First-principles data

[HSE] BCo2SiY (space group I4mm): lowest optical phonon at the zone centre (negative if imaginary) = 187.3 cm⁻¹